DFT results

Dy3CoO6 (space group Cmc21) / PBEsol+DMFT at 600 K (remark: 4f levels left out) / relative contribution of one type of magnetic ion to the states at the poorer band edge (DMFT): 84 %
NiAsO3 (space group P1) / r2SCAN+DMFT at 600 K / relative contribution of one type of magnetic ion to the states at the poorer band edge (DMFT): 40 %
BaSrNiWO6 (space group F-43m) / r2SCAN+DMFT at 600 K / relative contribution of one type of magnetic ion to the states at the poorer band edge (DMFT): 0.00 %
spinel Ni2GeO4 / PBEsol+DMFT at 600 K / relative contribution of one type of magnetic ion to the states at the poorer band edge (DMFT): 0.00 %